{"compound": "MgZnSn2O6", "space_group": "R3", "system": "lattice fixed to that of MgZnGe2O6", "method": "r2SCAN meta-GGA", "m_e* [m0]": 0.32}